Calculated properties

compound; symmetry; functional; remark; result
Li3AlSiO5; Pna21; r²SCAN; signs depend on the cell's orientation; "piezoelectric constant d15 -3.6 pC/N; piezoelectric constant d24 -3.6 pC/N; piezoelectric constant d31 -3.1 pC/N; piezoelectric constant d32 -3.9 pC/N; piezoelectric constant d33 8.3 pC/N"
Cd₂TeSe; R3m; r²SCAN+rVV10 and r²SCAN; signs depend on the cell's orientation; "piezoelectric constant d15 -4.2 pC/N; piezoelectric constant d22 -2.5 pC/N; piezoelectric constant d31 -1.8 pC/N; piezoelectric constant d33 4.2 pC/N"